| Formula | Symmetry | observed | Theory | E_form [eV atom⁻¹] |
|---|---|---|---|---|
| Ba4OF6 | P4_2/nmc, No. 137 | - | r2SCAN | -3.9 |
| Ti8Sb | I4/mmm, No. 139 | - | r2SCAN | -0.2 |
| Nb2CuCS2 | P3m1, No. 156 | - | r2SCAN | -0.9 |
| Be2(BO3)F | R-3c | - | r2SCAN | -3.0 |
| Bi5MnLa3 | P6_3/mcm, No. 193 | - | r2SCAN | -0.8 |
| RhMn2 | Cmcm, No. 63 | - | r2SCAN | -0.4 |
| V2SiO4 | Fd-3m | - | r²SCAN+U | -2.6 |
| Sn2Co21B6 | Fm-3m, No. 225 | - | PBEsol | -0.2 |
| Pt4Th2P3 | I-4m2, No. 119 | - | r2SCAN | -1.2 |
| Ga2InLa2 | Cmmm, No. 65 | - | r2SCAN | -0.7 |
| SnGeO4 | P-42_1m, No. 113 | - | r²SCANh | -1.8 |
| HgIrGd2 | Fm-3m, No. 225 | - | r²SCAN+rVV10 | -0.6 |
| Ga2GeO5 | Pnnm | - | r2SCAN | -2.0 |
| NiMn3 | I4/mmm, No. 139 | - | revTPSS | -0.1 |
| MgZnSi | P63/mmc | - | r2SCAN | 0.0 |
| B2 AuZn | Pm-3m | formation enthalpy -46.1 kJ/mol (298 K) | r2SCAN | -0.2 |
| NiCoMg | Amm2, No. 38 | - | r²SCAN+rVV10 | -0.1 |
| AlB2-type CrB2 | P6/mmm | formation enthalpy -30 kcal/mol (298 K) | r2SCAN | -0.4 |
| Zn2GeSiP4 | I-4, No. 82 | - | r2SCAN | -0.3 |
| AlCdSbTe | R3m, No. 160 | - | HSE06 | -0.4 |
| PdSe4S2I2 | P-1, No. 2 | - | optB86b-vdW | -0.1 |
| Cs2SiF6 | Fm-3m | formation enthalpy -2801 kJ/mol (298 K) | r2SCAN | -3.4 |
| Ag3SbS4 | I-42m, No. 121 | - | r2SCAN | -0.2 |
| CoMn3 | Cmcm, No. 63 | - | r2SCAN | -0.1 |
| V2ScO4 | I4_1/amd, No. 141 | - | r²SCAN+U | -2.9 |
| FeCo3Ni3 | I4mm | - | r2SCAN | 0.0 |
| Cu2SiS3 | Cmc21 | - | r2SCAN | -0.5 |
| Fe5CrP6O24 | C2/m, No. 12 | - | r²SCAN+U | -2.2 |
| La2BaS4 | I-42d, No. 122 | - | HSE06 | -2.4 |
| Ru2Mg3 | P4_132, No. 213 | - | r2SCAN | -0.1 |
| SnPdEr | P-62m, No. 189 | - | r2SCAN | -1.0 |
| ZrTi3N4 | Cmmm | - | r2SCAN | -1.9 |